Simulation summary

an unsupported 8-cation-layer (101) slab cleaved from ferroelectric o-ZrO2 (Pca21) (polarization along c, 1 NH2⁻ adsorbed on the positive surface and 1 H⁺ on the negative surface per 37 Å² cell) was studied in r2SCAN on r2SCAN+rVV10 geometries (remark: not checked against measurements; sensitive to the arrangement of H), where its vacuum level offset ΔE_vac (positive polar face minus negative polar face) equals 0.18 eV.
an unsupported 12-cation-layer (011) slab cleaved from ferroelectric o-Hf0.5Zr0.5O2 (Pca21) (P ∥ c, alternating Hf/Zr planes, 3 H2O(ads) per face and 1 H⁺ moved (P+ face → P− face) per 37 Å²) was studied in r2SCAN on r2SCAN+rVV10 geometries (remark: not checked against measurements; some molecules are loosely bound and turn easily; sensitive to the arrangement of H), where its vacuum level offset ΔE_vac (positive polar face minus negative polar face) equals 0.03 eV.